Computed values

formula, space group, method, result, observed
Rb3Ta2AsS11, Cc, r2SCAN+rVV10, theoretical density 3.96 g cm⁻³; decomposition energy ΔE_d (compound minus competing phases) -19 meV per atom; E_coh 4.30 eV per atom, -
NaKSO4, #156, r2SCAN+rVV10, theoretical density 2.79 g cm⁻³; decomposition energy ΔE_d (compound minus competing phases) 14 meV per atom; E_coh 4.40 eV per atom, -
Y4As3Se, #221, r2SCAN, theoretical density 5.60 g cm⁻³; decomposition energy ΔE_d (compound minus competing phases) 7 meV per atom; E_coh 5.37 eV per atom; total DOS at the Fermi energy 0.21 per eV per atom, -
Pt4YGe12, #204, PBEsol, theoretical density 9.10 g cm⁻³; total DOS at the Fermi energy 0.51 per eV per atom, -
NaCdO2H, #63, r2SCAN+rVV10, theoretical density 5.01 g cm⁻³; decomposition energy ΔE_d (compound minus competing phases) 57 meV per atom; E_coh 3.45 eV per atom, -
TeO2, #43, r2SCAN, theoretical density 5.53 g cm⁻³; decomposition energy ΔE_d (compound minus competing phases) 14 meV per atom; E_coh 3.69 eV per atom, "TeO2 (P41212): cohesive energy = 3.57 eV per atom (heats of formation); TeO2 (phase not stated): density = 5.91 g/cm³ (one of two forms listed, form not named)"
CuCs2As, #63, r2SCAN, theoretical density 4.80 g cm⁻³; decomposition energy ΔE_d (compound minus competing phases) -28 meV per atom; E_coh 2.46 eV per atom, -
Y2TlTe3, #164, r2SCAN, theoretical density 6.43 g cm⁻³; decomposition energy ΔE_d (compound minus competing phases) 68 meV per atom; E_coh 4.20 eV per atom; total DOS at the Fermi energy 0.30 per eV per atom, -